We ran PBE with spin-orbit coupling, by independent particles and with the shift to HSE06's gap, at long wavelengths on Hg4SeS3 [Pm] (gap: HSE06, wavelength: 589, thickness: 500) and found that its index of refraction n(λ → ∞) at the independent-particle level with spin-orbit effects is 2.71 and its Δn(ω→0) (IPA+SOC) is 0.505.